Compound & Symmetry & Case & Method & Remark & Length of the most stretched Cu–Cu bond at 40% tensile strain [Å] & Length of the most stretched Cu–Cu bond at 42.5% tensile strain [Å] & Length of the most stretched Cu–Cu bond at 45% tensile strain [Å] & Length of the most stretched Cu–Cu bond at 47.5% tensile strain [Å] \\
\hline
Cu & Fm-3m & under a constant hydrostatic pressure of 8 GPa, in tension along [100], other stresses relaxed, stress and strain counted from the hydrostatic state & r²SCAN & past the first instability in r2SCAN & 2.960 & 2.995 & 3.031 & 3.067 \\